DFT results

| Formula | Space group | Functional | Result |
|---|---|---|---|
| rhombohedral Al1 As1 In4 N4 | R3m, rhombohedral | r2SCAN | lattice parameter a 3.554 angstrom; unit-cell parameter c 45.45 angstrom; mass density 6.185 g/cm³; mean nearest-neighbour (NN) spacing 2.132 angstrom; minimum first-shell distance around Al 1.865 angstrom; largest Al–ligand distance in the first coordination shell 2.113 angstrom |
| tetragonal Cd2 Cu9 Ge1 | P4/mmm, tetragonal | WC | ΔEf 0.0 eV/atom |